Calculated properties

| Formula | Symmetry | System | Theory | Result |
|---|---|---|---|---|
| CdI2-type magnesium iodide | - | ε_biax = -0.8% in the (0001) plane | r2SCAN+D3(BJ) | strain energy Es 0.871 meV atom⁻¹; direction-averaged in-plane stress σip (positive for tension) -0.509 GPa |
| ZnHgI₄ | P-4m2, No. 115 | uniaxial ε_[100] = -2.4%, ε⊥ = 0 | PBE+D3(BJ) | strain energy Es 2.674 meV atom⁻¹; uniaxial tensile stress (negative in compression) -0.972 GPa |
| alpha-TeVO4 | P21/c | +4.5% uniaxial strain along [100], other dimensions held | PET-OMat-S (machine-learned potential) | strain energy Es 7.342 meV atom⁻¹; uniaxial tensile stress (negative in compression) 3.723 GPa |
| Ga₄P₂SbAs | Cm, No. 8 | ε_biax = -2.4% in the (001) plane | PET-OMAD-S (machine-learned potential) | strain energy Es 10.27 meV atom⁻¹; direction-averaged in-plane stress σip (positive for tension) -3.058 GPa |